Simulation summary

Within PET-MAD-S 1.6 (machine-learned potential), orthorhombic SnSi3C2Ge2 (#25) ((100) in-plane biaxial strain of +2.4%) (remark: doubtful: it relaxed to a cell whose proportions differ from the given one's by over 8%) is found to have an elastic strain energy of 11.08 meV per atom and a half-trace of the in-plane stress tensor (compression negative) of 4.591 GPa.
beta-Ag2Te (sheared by +3% between the [010] and [100] axes) was studied in r2SCAN, where its elastic strain energy equals 1.133 meV per atom and its shear stress equals 0.526 GPa.
orthorhombic ordered Ge0.8Si0.2 (#74) ((010) in-plane biaxial strain of -3%) was studied in GFN1-xTB (tight binding), where its elastic strain energy equals 16.90 meV per atom and its half-trace of the in-plane stress tensor (compression negative) equals -3.387 GPa.
tetragonal perovskite BaTiO3 ((001) biaxial strain, ε∥ = +2%, ε⊥ = 0) was studied in rigid-ion Morse (force field) (remark: doubtful), where its elastic strain energy equals 10.71 meV per atom and its half-trace of the in-plane stress tensor (compression negative) equals 6.328 GPa.
Within r2SCAN, tetragonal BaCaTi2O6 (#123) ((110) in-plane biaxial strain of +3%) is found to have an elastic strain energy of 23.50 meV per atom and a half-trace of the in-plane stress tensor (compression negative) of 10.17 GPa.
Cd4S3Te (P3m1) (-1.2% biaxial strain in the (0001) plane) was studied in PBEsol, where its elastic strain energy equals 2.459 meV per atom and its half-trace of the in-plane stress tensor (compression negative) equals -1.082 GPa.
rhombohedral ordered HgSe0.4Te0.6 (#160) ((001) biaxial strain, ε∥ = +3%, ε⊥ = 0) was studied in r2SCAN, where its elastic strain energy equals 17.21 meV per atom and its half-trace of the in-plane stress tensor (compression negative) equals 2.580 GPa.
high quartz (SiO2) (under uniaxial strain of +1.5% in the [1-100] direction, other dimensions fixed) was studied in r2SCAN, where its elastic strain energy equals 1.799 meV per atom and its uniaxial normal stress (compression negative) equals 3.184 GPa.
An isolated sheet of Sb2Te3 (both in-plane lattice constants changed by +1%) was studied in PBE+D3(BJ), where its elastic strain energy equals 1.440 meV per atom and its average in-plane stress (tensile positive) equals 0.760 N/m.
orthorhombic NaY2CuS4 (#63) (under uniaxial strain of +1.5% in the [001] direction, other dimensions fixed) was studied in MACE-MPA-0+D3(BJ) (machine-learned potential), where its elastic strain energy equals 1.546 meV per atom and its uniaxial normal stress (compression negative) equals 1.561 GPa.
trigonal In3Ga3Al2As8 (#156) ((0001) in-plane biaxial strain of -1.2%) was studied in PET-OMat-S (machine-learned potential), where its elastic strain energy equals 2.896 meV per atom and its half-trace of the in-plane stress tensor (compression negative) equals -1.538 GPa.
trigonal Cd2Mg6S5Se3 (#156) ((0001) in-plane biaxial strain of +3%) was studied in PET-OMAD-S+D3(BJ) (machine-learned potential), where its elastic strain energy equals 11.38 meV per atom and its half-trace of the in-plane stress tensor (compression negative) equals 2.530 GPa.
Within vdW-DF2, In2GaAl2Sb5 (Cm) (-1.5% biaxial strain in the (001) plane) is found to have an elastic strain energy of 3.301 meV per atom and a half-trace of the in-plane stress tensor (compression negative) of -0.994 GPa.
Within PBE+D3(BJ), trigonal AlCu2InO4 (#164) ((0001) in-plane biaxial strain of -2.4%) is found to have an elastic strain energy of 10.05 meV per atom and a half-trace of the in-plane stress tensor (compression negative) of -5.837 GPa.
trigonal NiPt (#156) ((11-20) in-plane biaxial strain of +0.8%) was studied in PET-OMat-S (machine-learned potential), where its elastic strain energy equals 1.935 meV per atom and its half-trace of the in-plane stress tensor (compression negative) equals 2.850 GPa.
Within PBEsol, CuAlO2 (I-42d) (+1.6% biaxial strain in the (001) plane) is found to have an elastic strain energy of 2.291 meV per atom and a half-trace of the in-plane stress tensor (compression negative) of 2.213 GPa.
orthorhombic ordered Sn0.5Ge0.5O2 (#65) (uniaxial [010] strain of +2.4%) was studied in PET-OMat-S (machine-learned potential), where its elastic strain energy equals 6.629 meV per atom and its uniaxial normal stress (compression negative) equals 7.571 GPa.
hexagonal SnO2 (#186) ((0001) in-plane biaxial strain of +3%) was studied in LDA, where its elastic strain energy equals 23.80 meV per atom and its half-trace of the in-plane stress tensor (compression negative) equals 9.911 GPa.
orthorhombic TiPtSiGe (#31) (uniaxial [100] strain of +1%) was studied in PBE, where its elastic strain energy equals 0.511 meV per atom and its uniaxial normal stress (compression negative) equals 1.131 GPa.
VTiCN (P4/mmm) (+2% uniaxial strain along [001], other dimensions held) was studied in LDA (remark: doubtful), where its elastic strain energy equals 7.427 meV per atom.
Within r2SCAN, ZnAl2O4 spinel (#227) ((001) in-plane biaxial strain of +1.2%) is found to have an elastic strain energy of 2.352 meV per atom and a half-trace of the in-plane stress tensor (compression negative) of 3.466 GPa.
clinopyroxene MgGeO3 (#15) (uniaxial [001] strain of +3.6%) was studied in rigid-ion Morse (force field), where its elastic strain energy equals -4.235 meV per atom and its uniaxial normal stress (compression negative) equals -1.306 GPa.
monoclinic ordered In0.6Al0.4As (#8) ((001) in-plane biaxial strain of +1.5%) was studied in SevenNet-0 (machine-learned potential), where its elastic strain energy equals 2.966 meV per atom and its half-trace of the in-plane stress tensor (compression negative) equals 1.166 GPa.
B2 AgF ((001) in-plane biaxial strain of -2%) was studied in PBEsol, where its elastic strain energy equals 3.753 meV per atom and its half-trace of the in-plane stress tensor (compression negative) equals -2.074 GPa.